Simulation summary

Within r²SCAN+rVV10 with HSE06 band edges, a GaN (0001)A (P63mc)/InGaO3 (0001) (P63/mmc) heterostructure is found to have a valence-band offset (GaN minus InGaO3) of 0.489 eV and a conduction-band offset (GaN minus InGaO3) of 0.391 eV. Ag (111) bonded to YF3 (010) was studied in r²SCAN+rVV10 with HSE06 band edges, where its n-type SBH equals 3.69 eV. Within r²SCAN with HSE06 band edges, the InAlP2 (001)–PdIn interface (remark: this method failed a lab check: a barrier's change between two contacts on one III–V crystal; this method failed a lab check: a barrier's change between two nitrides or other such compounds on Si or Ge) is found to have an n-type SBH of 1.28 eV and a p-type SBH of 0.955 eV. Zn (0001) (P63/mmc) deposited on Rb2Te (111) (Fm-3m) was studied in r²SCAN+rVV10 (remark: this method failed a lab check: work of separation), where its work of separation equals 0.355 J/m². Within r²SCAN+rVV10, CaSnO3 (010) (Pnma) deposited on TiO2 (112) (I41/amd) is found to have a work of separation of 1.66 J/m², a shortest nearest-neighbour distance across the interface of 1.91 angstrom and an interface dipole of -0.770 eV. NaNi4Cd8 in No. 139 (partner: Mg(0001), face: (1 0 0)) was studied in a learned potential, on a structure that it relaxed and DFT didn't, where its Wad on Mg(0001) (MLIP energies and geometry, not DFT-relaxed) equals 1.80 J/m². Cr3C2 (001) (Pnma) on a GaP (110) (F-43m) substrate, lattice match 2 was studied in r²SCAN+rVV10 with HSE06 band edges (remark: this method failed a lab check: a barrier's change between two metals on one substrate), where its n-type SBH equals 0.939 eV and its p-type SBH equals 1.27 eV. an AlGaN2 (110) (Pmc21) [wurtzite (10-10)]/CaMg2N2 (0001) (P-3m1) heterostructure, lattice match 2 was studied in r²SCAN+rVV10 with HSE06 band edges, where its valence-band offset (AlGaN2 minus CaMg2N2) equals -1.27 eV and its conduction-band offset (AlGaN2 minus CaMg2N2) equals -0.190 eV. Au (111) (Fm-3m) deposited on Mg2Sn (111) (Fm-3m) was studied in r²SCAN+rVV10 (remark: this method failed a lab check: work of separation), where its work of separation equals 1.58 J/m². Within r²SCAN+rVV10 with HSE06 band edges, a MgF2 (100) (P42/mnm)/GaO2H (100) (Pnma) heterostructure is found to have a valence-band offset (MgF2 minus GaO2H) of -2.48 eV and a conduction-band offset (MgF2 minus GaO2H) of 1.63 eV. Sn (100) (I41/amd) on a ScAl3N4 (010) (Cm) [wurtzite (11-20)] substrate was studied in r²SCAN+rVV10 with HSE06 band edges (remark: this method failed a lab check: a barrier's change between two metals on one substrate), where its n-type SBH equals 2.16 eV and its p-type SBH equals 2.88 eV. Within r²SCAN+rVV10, C2/m In2Ge2O7(010) on C2/c BiVO4(11-1) is found to have a work of separation of 1.08 J/m², a shortest nearest-neighbour distance across the interface of 2.09 angstrom and an interface dipole of 0.0753 eV. Within r2SCAN, LiCu4 in I4/m is found to have a work of adhesion to MgO(001) (r2SCAN) of 0.55 J/m². Within r²SCAN+rVV10, NiBr2 (0001) (R-3m) deposited on ZnO (10-10) (P63mc) is found to have a work of separation of 0.393 J/m², a shortest nearest-neighbour distance across the interface of 3.23 angstrom and an interface dipole of -0.333 eV. Within r²SCAN+rVV10, Fd-3m MgRh2O4(111) on P63/mmc ScAl3C3(0001) is found to have a work of separation of 4.31 J/m², a shortest nearest-neighbour distance across the interface of 1.98 angstrom and an interface dipole of -0.0809 eV. Im-3m W(110) on Fm-3m Pd(110), fit 2 was studied in r²SCAN+rVV10, where its work of separation equals 4.71 J/m², its shortest nearest-neighbour distance across the interface equals 2.43 angstrom and its contact potential difference Φ(W) − Φ(Pd) equals 0.0569 eV. Within r²SCAN+rVV10, P63/mmc ZrNi3(0001) on F-43m CdSe(111)A is found to have a shortest nearest-neighbour distance across the interface of 2.26 angstrom and an interface dipole of -0.388 eV. ErAs (100) (Fm-3m) on a Sb2Se3 (101) (Pnma) substrate, lattice match 3 was studied in r²SCAN+rVV10 with HSE06 band edges (remark: this method failed a lab check: a barrier's change between two metals on one substrate; 4f levels left out), where its n-type SBH equals 0.0428 eV and its p-type SBH equals 1.30 eV. the AlGaN (Al content 25%)/AlGaN (Al content 12.5%) heterojunction (substrate: GaN(10−10)) was studied in HSE06 + spin-orbit coupling, where its conduction-band offset (Al0.125Ga0.875N minus Al0.25Ga0.75N) equals -0.143 eV, its calculated band gap of Al0.25Ga0.75N equals 3.62 eV and its calculated band gap of Al0.125Ga0.875N equals 3.42 eV. Within r²SCAN+rVV10, NiB (111) (Cmcm) deposited on AlGaN2 (010) (Pmc21) [wurtzite (10-10)] (remark: this method failed a lab check: work of separation) is found to have a work of separation of 2.44 J/m². Fd-3m HfW2(110) on Fm-3m Cu(110), fit 4 was studied in r²SCAN+rVV10, where its work of separation equals 4.11 J/m², its shortest nearest-neighbour distance across the interface equals 2.36 angstrom and its contact potential difference Φ(HfW2) − Φ(Cu) equals -0.824 eV. Within r2SCAN, SnSbTe3 in No. 11 is found to have a rigidity modulus of 9 GPa and a Young's modulus of 24 GPa. a Sb2S3 (100) (Pnma)/AlInP2 (100) (P-4m2) [zincblende (110)] heterostructure, lattice match 4 was studied in r²SCAN+rVV10 with HSE06 band edges, where its valence-band offset (Sb2S3 minus AlInP2) equals -0.294 eV and its conduction-band offset (Sb2S3 minus AlInP2) equals -0.696 eV. Sc2C (0001) (P-3m1) on an Y2SiO5 (20-1) (C2/c) substrate, lattice match 2 was studied in r²SCAN+rVV10 with HSE06 band edges (remark: this method failed a lab check: a barrier's change between two metals on one substrate), where its n-type SBH equals 1.45 eV and its p-type SBH equals 5.11 eV.